Calculations on GdCu2 [Imma] with r²SCAN yield a volume of 17.9 Å³/atom.